DFT results

Task: estimate the DFT (r2SCAN) result for YZnNiSn2 (space group I-4m2).
Answer: lowest zone-center optical phonon frequency (negative if imaginary) -55.37 1/cm

Task: estimate the DFT (r2SCAN) result for BaMgAsBr (space group P4/nmm) (+2% biaxial strain in the (110) plane).
Answer: lowest zone-center optical phonon frequency (negative if imaginary) 32.02 1/cm, mean clamped-ion dielectric constant 6.180 and direction-averaged n(0) 2.486

Q: What does DFT-PBEsol give for Mg2HgZnTe4 (space group Pmm2) (+1.6% (100) biaxial strain)?
A: The lowest zone-center optical phonon frequency (negative if imaginary) is 26.85 1/cm.

Task: estimate the hybrid DFT (HSE06) result for TiNi2 (space group Cmcm) (uniaxial strain ε = +2% along [010]).
Answer: lowest zone-center optical phonon frequency (negative if imaginary) 83.65 1/cm

Task: estimate the DFT-PBEsol result for zinc blende mercury(II) telluride (+2.4% (001) biaxial strain).
Answer: lowest zone-center optical phonon frequency (negative if imaginary) 102.9 1/cm

Task: estimate the MACE-MPA-0 (machine-learned potential) result for In2Al2SbAs3 (space group P-4m2) (uniaxial strain ε = -0.75% along [001]).
Answer: lowest zone-center optical phonon frequency (negative if imaginary) 43.42 1/cm

Q: What does r2SCAN+rVV10 give for Ge2O3 (space group R-3)?
A: The lowest zone-center optical phonon frequency (negative if imaginary) is 150.5 1/cm.

Task: estimate the PET-OMAD-S (machine-learned potential) result for ZrNbRe2 (space group P4/mmm) ([100], [001] shear strain component = +2.25%).
Answer: lowest zone-center optical phonon frequency (negative if imaginary) 121.3 1/cm

Q: What does vdW-DF-C09 give for ruthenium tetraoxide (RuO4) (space group I-42m) (at p = 1.5 GPa)?
A: The lowest zone-center optical phonon frequency (negative if imaginary) is 129.1 1/cm.

Task: estimate the DFT-PBEsol result for ZrRuAl (space group Cmcm).
Answer: lowest zone-center optical phonon frequency (negative if imaginary) 138.4 1/cm, λe-ph 0.567 and mean free path of electrons at 300 K 5.050 nm

Q: What does HSE06+D3(BJ) give for TeSe3O8 (space group Ama2) (ε = -3% along [010], all other strain components zero)?
A: The lowest zone-center optical phonon frequency (negative if imaginary) is 26.74 1/cm.

Task: estimate the hybrid DFT (HSE06) result for NbPt (space group Pmma).
Answer: lowest zone-center optical phonon frequency (negative if imaginary) 80.60 1/cm

Q: What does rVV10 give for Sc4Te3 (space group R-3m) (at the lattice parameters of Sc4Se3)?
A: The lowest zone-center optical phonon frequency (negative if imaginary) is 79.94 1/cm.

Q: What does DFT (r2SCAN) give for AlIn3S2Se4 (space group Cm)?
A: The lowest zone-center optical phonon frequency (negative if imaginary) is 38.23 1/cm.

Q: What does r2SCAN+D3(BJ) give for oxygen (O) (space group P4_2/mnm) (at p = 3 GPa) (remark: doubtful: two programs disagree under rVV10)?
A: The lowest zone-center optical phonon frequency (negative if imaginary) is 17.33 1/cm.

Q: What does r2SCAN+D3(BJ) give for F (space group C2/m) (at 4.5 GPa)?
A: The lowest zone-center optical phonon frequency (negative if imaginary) is 133.7 1/cm.

Task: estimate the DFT (r2SCAN) result for K2ThSnS4 (space group P2/m).
Answer: lowest zone-center optical phonon frequency (negative if imaginary) 20.73 1/cm, mean clamped-ion dielectric constant 5.447 and direction-averaged n(0) 2.334

Q: What does r2SCAN+D3(BJ) give for beta-dialuminium titanium pentaoxide?
A: The lowest zone-center optical phonon frequency (negative if imaginary) is 171.5 1/cm, the mean clamped-ion dielectric constant is 3.847 and the direction-averaged n(0) is 1.961.
In experiments on Al2TiO5 (Cmcm), the refractive index is 2.025 (at 589 nm, least principal value).

Q: What does DFT (r2SCAN) give for tungsten dinitride (WN2) (space group P-6m2) (+1.2% (10-10) biaxial strain)?
A: The lowest zone-center optical phonon frequency (negative if imaginary) is 545.3 1/cm, the mean clamped-ion dielectric constant is 13.53 and the direction-averaged n(0) is 3.679.

Q: What does DFT (r2SCAN) give for Cs2CaI3Cl (space group Immm)?
A: The lowest zone-center optical phonon frequency (negative if imaginary) is 21.42 1/cm, the mean clamped-ion dielectric constant is 2.881 and the direction-averaged n(0) is 1.697.

Q: What does DFT (r2SCAN) give for YbHgSn (space group P63mc) (-1% biaxial strain in the (0001) plane)?
A: The lowest zone-center optical phonon frequency (negative if imaginary) is 54.57 1/cm.

Task: estimate the GFN1-xTB (tight binding) result for Ga4NP2As (space group Cm) (+1.2% (001) biaxial strain).
Answer: lowest zone-center optical phonon frequency (negative if imaginary) 63.53 1/cm

Q: What does hybrid DFT (HSE06) give for YNi3Au2 (space group P6/mmm)?
A: The lowest zone-center optical phonon frequency (negative if imaginary) is -48.21 1/cm.

Task: estimate the DFT (r2SCAN) result for La2MnCoSi6 (space group Amm2) (-0.75% (001) biaxial strain).
Answer: lowest zone-center optical phonon frequency (negative if imaginary) 104.0 1/cm

Q: What does DFT-PBEsol give for HfNbWC2 (space group R3m)?
A: The lowest zone-center optical phonon frequency (negative if imaginary) is 102.0 1/cm, the phonon-limited basal-plane resistivity at 300 K is 21.58 μΩ·cm, the phonon-limited resistivity along the c axis at 300 K is 18.14 μΩ·cm, the λe-ph is 0.370 and the mean free path of electrons at 300 K is 8.275 nm.

Q: What does PET-MAD-S 1.6 (machine-learned potential) give for Ca2AuN (space group R3m)?
A: The lowest zone-center optical phonon frequency (negative if imaginary) is 82.59 1/cm.

Q: What does EAM (force field) give for Co4Cu5 (space group I4/mmm) (at the lattice parameters of Co4Pt5)?
A: The lowest zone-center optical phonon frequency (negative if imaginary) is 93.07 1/cm.

Q: What does DFT-PBEsol give for BaSr2CdTe4 (space group Cmmm)?
A: The lowest zone-center optical phonon frequency (negative if imaginary) is 34.44 1/cm.

Q: What does hybrid DFT (HSE06) give for LiAlSnS4 (space group I-4)?
A: The lowest zone-center optical phonon frequency (negative if imaginary) is 107.1 1/cm.

Task: estimate the PET-OMat-S (machine-learned potential) result for V2GeN (space group P6_3/mmc).
Answer: lowest zone-center optical phonon frequency (negative if imaginary) 99.51 1/cm

Task: estimate the DFT (r2SCAN) result for CaBiSe3 (space group C2/m).
Answer: lowest zone-center optical phonon frequency (negative if imaginary) -31.29 1/cm

Task: estimate the PET-OMat-S+D3(BJ) (machine-learned potential) result for Zr3SSe5 (space group P3m1) (+2% (0001) biaxial strain).
Answer: lowest zone-center optical phonon frequency (negative if imaginary) 26.11 1/cm